(2 1 1)-oriented VIr3 surface (Pm-3m, no. 221)
functional: PBEsol
work function: 4.95 eV